Simulation summary

At the transition-state theory on optB88-vdW//r2SCAN+rVV10 level, the reaction O-H* + Ru(EtCp)2 → O-Ru(EtCp)* + EtCpH (Ru(EtCp)2 = bis(ethylcyclopentadienyl)ruthenium) at a full inhibitor layer of (dimethylamino)dimethyl(octyl)silane (bound by SiMe2(nOct)(NMe2) + H* → SiC10H23* + C2H7N; 2.8 per nm²) on amorphous SiO2 with 4.1 OH/nm² (1.45 nm² slab cell, gas phase at 10 Pa) (remark: not checked against measurements; from a constrained structure, not a true saddle; one patch of a glass that a learned potential made; the slab has a lower form; with estimated vibrations) shows a log10 of the rate constant of the reaction from the adsorbed state in s⁻¹ (250 °C) of -64.5.

At the transition-state theory on r2SCAN+rVV10 level, the reaction O-H* + HfCl4 → O-HfCl3* + HCl at a full inhibitor layer of butanethiol (bound by BuSH + OH* → C4H9S* + H2O; 5.5 per nm²), less one molecule per cell, on hydroxylated wurtzite ZnO(0001), with 5.6 bridging OH per nm² (1.44 nm² cell, gas at 10 Pa) (remark: not checked against measurements; from a constrained structure, not a true saddle; the polar slab has an unscreened field; the top may be a constrained point on the way into the layer; with estimated vibrations) shows a Arrhenius activation energy of the reaction from the adsorbed state (250 °C) of 0.70 eV, a log10 of the prefactor of the reaction from the adsorbed state in s⁻¹ (250 °C) of 13.1, a log10 of the rate constant of the reaction from the adsorbed state in s⁻¹ (250 °C) of 6.4 and a log10 of the reaction probability per collision (250 °C) of -3.7.

According to r2SCAN+rVV10, the reaction N-H* + HfCp(NMe2)3 → N-Hf(C5H5)(NMe2)2* + HNMe2 (HfCp(NMe2)3 = (cyclopentadienyl)tris(dimethylamido)hafnium) on a-Si3N4 with 4.3 NH2/nm² and 4.3 NH/nm² (1.16 nm² supercell) (remark: this method missed its lab check on barriers; its edge-sharing tetrahedra may be unusually reactive; one patch of a glass that a learned potential made; the slab has a lower form) has a transition-state energy (relative to the separated reactants) of -0.48 eV.

According to HSE06-D3(BJ)//r2SCAN+rVV10, the reaction Hf(NMe2)4 → HfC8H24N4(H)* (in which the surface's O-H bond parts, with what it took from the surface in brackets; Hf(NMe2)4 = tetrakis(dimethylamido)hafnium) at a full inhibitor layer of 1-octanethiol (bound by OctSH + OH* → C8H17S* + H2O; 4.2 per nm²) on amorphous HfO2 with 6.7 OH/nm² (1.19 nm² supercell) (remark: not checked against measurements; from a constrained structure, not a true saddle; one patch of a glass that a learned potential made) has a transition-state energy (relative to the separated reactants) of 3.31 eV and an activation barrier (from the adsorbed state) of 3.96 eV.

According to rev-vdW-DF2//r2SCAN+rVV10, the reaction [C6H12BO2]* + MoCl5 → Cl* + [C6H12BO2]MoCl4* at a full inhibitor layer of pinacolborane (bound by HBpin → BC6H12O2* + ½ H2; 2.7 per nm²) on bare W(110) (1.48 nm² cell) (remark: not checked against measurements; the top may be a constrained point on the way into the layer; the top may be too high) has a transition-state energy (relative to the separated reactants) of 0.36 eV.

According to transition-state theory on r2SCAN+rVV10, the reaction Mo(CO)6 → Mo(CO)5* + CO on TiN(111) surface with 1 ML of NH at the lattice positions of the next N layer (0.93 nm² slab cell, gas phase at 10 Pa) (remark: this method missed its lab check on sticking probabilities; a lower path may exist) has a Arrhenius activation energy of the reaction from the adsorbed state (250 °C) of 1.27 eV, a log10 of the prefactor of the reaction from the adsorbed state in s⁻¹ (250 °C) of 13.6, a log10 of the rate constant of the reaction from the adsorbed state in s⁻¹ (250 °C) of 1.3, a log10 of the reverse rate constant in s⁻¹ (250 °C) of 7.9 and a log10 of the reaction probability per collision (250 °C) of -11.6.

According to transition-state theory on optB88-vdW//r2SCAN+rVV10, tricarbonyl(trimethylenemethane)ruthenium adsorbed on a full inhibitor layer of 1-hexene (bound by BuCHCH2 → C6H11* + ½ H2; 2.7 per nm²) on clean Cu(111) (1.48 nm² slab cell, gas phase at 10 Pa) (remark: not checked against measurements; with estimated vibrations) has a log10 of the equilibrium fractional coverage by the intact molecule, ignoring reactions (250 °C) of -5.7.

At the transition-state theory on optB88-vdW//r2SCAN+rVV10 level, the reaction Hf(MeCp)2Me(OMe) → Hf(MeCp)2(OMe)* + Me* (Hf(MeCp)2Me(OMe) = methoxo(methyl)bis(methylcyclopentadienyl)hafnium) on bare NiAl(110) (0.92 nm² cell, gas at 10 Pa) (remark: r2SCAN+rVV10 missed its lab check on sticking probabilities; the product can fall back, so it assumes a further step that takes 1 s; with estimated vibrations) shows a log10 of the net rate per site in s⁻¹, ignoring competing reactions (150 °C) of -5.4, a log10 of the net rate per site in s⁻¹, ignoring competing reactions (250 °C) of -7.6, a log10 of the net rate per site in s⁻¹, ignoring competing reactions (350 °C) of -9.1 and a log10 of the net rate per site in s⁻¹, ignoring competing reactions (450 °C) of -10.1.

At the optB88-vdW//r2SCAN+rVV10 level, bis(ethylcyclopentadienyl)ruthenium adsorbed on bare TiC(100) (1.21 nm² cell) (remark: not checked against measurements) shows a molecular adsorption energy (negative if bound) of -1.05 eV.

At the transition-state theory on rev-vdW-DF2//r2SCAN+rVV10 level, the reaction CCTBA → C12H9Co2O6* + H* (by C-H scission; CCTBA = dicobalt hexacarbonyl tert-butylacetylene) at a full inhibitor layer of butanethiol (bound by BuSH → C4H9S* + ½ H2; 5.7 per nm²) on bare Ru(0001) (1.57 nm² cell, gas at 10 Pa) (remark: not checked against measurements; a surface atom is drawn up, over an unknown barrier; from a constrained structure, not a true saddle; the final products' energy is unknown; with estimated vibrations) shows a log10 of the net rate per site in s⁻¹, ignoring competing reactions (150 °C) of -75.6, a log10 of the net rate per site in s⁻¹, ignoring competing reactions (250 °C) of -62.3 and a log10 of the net rate per site in s⁻¹, ignoring competing reactions (350 °C) of -53.2.

At the HSE06-D3(BJ)//r2SCAN+rVV10 level, the reaction Si-H* + HfCl4 → Si-Cl* + HfHCl3 on H-passivated Si(110) with a single H bonded to every outermost Si atom (1.25 nm² supercell) (remark: not checked against measurements) shows a reaction energy (from the separated reactants to the adsorbed products) of 0.51 eV, a reaction energy (from the separated reactants to the separated products) of 1.10 eV and a desorption energy of the gaseous product of 0.59 eV.

At the transition-state theory on r2SCAN+rVV10 level, H2 adsorbed on amorphous MoO3 with 4.1 OH per nm² (a model of molybdenum's native oxide), carrying the product of O-H* + Ru(EtCp)2 → O-Ru(EtCp)* + EtCpH (1.46 nm² slab cell, gas phase at 10 Pa) (remark: not checked against measurements; one patch of a glass that a learned potential made; the reference surface relaxed to a lower form) shows a log10 of the equilibrium fractional coverage by the intact molecule, ignoring reactions (250 °C) of -7.4.

At the transition-state theory on optB88-vdW//r2SCAN+rVV10 level, the reaction SiH3Cl → SiH3* + Cl* (opening one of the surface's Si-Ge bonds) on Cl-covered Si0.5Ge0.5(100)-(2×1) in which both atoms of every dimer carry one Cl each (1.22 nm² slab cell, gas phase at 10 Pa) (remark: r2SCAN+rVV10 missed its lab check on sticking probabilities; a lower path may exist; one random arrangement of the alloy; with estimated vibrations) shows a log10 of the rate constant of the reaction from the adsorbed state in s⁻¹ (250 °C) of -10.8.

At the transition-state theory on r2SCAN+rVV10 level, MoO2Cl2 adsorbed on a full inhibitor layer of aniline (bound by aniline → aniline*; 1.3 per nm²), less one molecule per cell, on clean Ir(111) (1.59 nm² supercell) (remark: not checked against measurements; a better pose may have been missed; with estimated vibrations) shows a Arrhenius activation energy of molecular desorption (400 °C) of 2.58 eV, a log10 of the prefactor of molecular desorption in s⁻¹ (400 °C) of 17.9, a log10 of the rate constant of molecular desorption in s⁻¹ (250 °C) of -7.0, a log10 of the rate constant of molecular desorption in s⁻¹ (400 °C) of -1.4 and a log10 of the rate constant of molecular desorption in s⁻¹ (550 °C) of 2.1.

At the optB88-vdW//r2SCAN+rVV10 level, the reaction [C6H6N]* + Hf(NMe2)4 → NMe2* + [C6H6N]Hf(NMe2)3 (Hf(NMe2)4 = tetrakis(dimethylamido)hafnium) at a full inhibitor layer of aniline (bound by aniline → C6H6N* + ½ H2; 3.9 per nm²) on Mo(110) with a (2×1) overlayer of 0.5 ML O in threefold hollow sites (1.82 nm² supercell) (remark: not checked against measurements; from a constrained structure, not a true saddle) shows a transition-state energy (relative to the separated reactants) of 2.41 eV and an activation barrier (from the adsorbed state) of 3.38 eV.

According to r2SCAN+rVV10, an inhibitor layer of aniline (bound by aniline → C6H6N* + ½ H2) on uncovered cubic TaN(100) in a distorted form (supercell area 1.54 nm², surface density 0.6 molecules per nm²) (remark: its electronic state is in doubt) has a work function of 3.11 eV.

At the optB88-vdW//r2SCAN+rVV10 level, tetrakis(dimethylamido)hafnium adsorbed on a full inhibitor layer of aniline (bound by aniline → C6H6N* + H*; 3.6 per nm²) on CoSi2(111) (bare, Si-Co-Si termination) (1.10 nm² supercell) (remark: not checked against measurements) shows a molecular adsorption energy (negative if bound) of -1.01 eV.

At the transition-state theory on HSE06-D3(BJ)//r2SCAN+rVV10 level, the reaction O-H* + Ru(EtCp)(dmpd) → O-Ru(dmpd)* + EtCpH (Ru(EtCp)(dmpd) = (2,4-dimethylpentadienyl)(ethylcyclopentadienyl)ruthenium) on hydroxylated monoclinic ZrO2(-111), with 4.5 bridging OH per nm² (1.33 nm² cell, gas at 10 Pa) (remark: r2SCAN+rVV10 missed its lab check on sticking probabilities; crowded by its periodic images) shows a log10 of the rate constant of the reaction from the adsorbed state in s⁻¹ (250 °C) of -3.7.

According to ωB97M-V//r2SCAN+rVV10, H2 adsorbed on product state of O-H* + CoCp(CO)2 → O-Co(CO)2* + CpH on a-Al2O3 at 7.2 OH nm⁻² (1.11 nm² supercell) (remark: not checked against measurements; one patch of a glass that a learned potential made; the slab has a lower form) has a molecular adsorption energy (negative if bound) of -0.11 eV.

At the r2SCAN+rVV10 level, tricarbonyl(trimethylenemethane)ruthenium adsorbed on a full inhibitor layer of aniline (bound by aniline + OH* → C6H6N* + H2O; 3.6 per nm²) on native cobalt oxide, modelled as wurtzite CoO(0001) with 5.7 bridging OH/nm² (1.40 nm² supercell) shows a shortest distance from the molecule's O to the surface's H of 2.19 Å, a height of the precursor's Ru above the undisturbed layer's top heavy atom of 1.4 Å and a net Bader charge of the adsorbed molecule of -0.03 e.

At the transition-state theory on optB88-vdW//r2SCAN+rVV10 level, the reaction MoOCl3* + H2 → MoHOCl2* + HCl on disordered RuO2 layer on Ru(0001), with 3.8 OH per nm² (a model of ruthenium's native oxide), carrying the product of O-H* + MoOCl4 → O-MoOCl3* + HCl (1.57 nm² cell, gas at 10 Pa) (remark: not checked against measurements; its electronic state is in doubt; one patch of a glass that a learned potential made) shows a Arrhenius activation energy of the reaction from the adsorbed state (250 °C) of 1.03 eV, a log10 of the rate constant of the reaction from the adsorbed state in s⁻¹ (250 °C) of 1.0, a log10 of the reverse rate constant in s⁻¹ (250 °C) of 9.8, a Arrhenius activation energy of desorption of the gaseous product (250 °C) of 0.18 eV, a log10 of the rate constant of desorption of the gaseous product in s⁻¹ (250 °C) of 11.8 and a log10 of the reaction probability per collision (250 °C) of -12.6.

At the r2SCAN+rVV10 level, tricarbonyl(trimethylenemethane)ruthenium adsorbed on a full inhibitor layer of bis(dimethylamino)dimethylsilane (bound by SiMe2(NMe2)2 → SiC4H12N* + C2H6N*; 1.3 per nm²) on clean C54-TiSi2(001) surface (1.57 nm² supercell) (remark: the adsorbed molecule has taken so much charge that it has all but reacted; the slab has a lower form) shows a shortest distance from the molecule's C to the surface's Si of 1.94 Å, a height of the precursor's Ru above the undisturbed layer's top heavy atom of -1.0 Å and a net Bader charge of the adsorbed molecule of -4.12 e.